We ran PBEsol on the band of the antisymmetric deformation of CH3 bonded to O (mixed with the antisymmetric deformation of CH3 bonded to C; umbrella of CH3 bonded to O; 2 modes per cell) at the reacting site after the step Si-H* + Hf(MeCp)2Me(OMe) → Si-Hf(MeCp)2(OMe)* + CH4 on Si(100)-(2×1), with one H on each dimer atom (1.2 nm² cell) (remark: not checked against measurements; the product may have lower forms; rough, from few k-points) and found that its I_IR per cell (in-plane, x + y) is 24 km/mol.

We ran PBEsol on the band of the O-H stretch of weakly hydrogen-bonded OH bonded to Si (the lower in wavenumber of 2 such; one mode per cell) at the reacting site before the step O-HfI3* + H → O-HfI2* + HI (earlier: HfI4 binds at O-H and loses I as HI) on (101) surface of α-cristobalite SiO₂ with 4.9 Q³ silanols/nm² (1.6 nm² per periodic cell) (remark: not checked against measurements) and found that its IR intensity per cell from the dynamic dipole normal to the surface is 130 km/mol.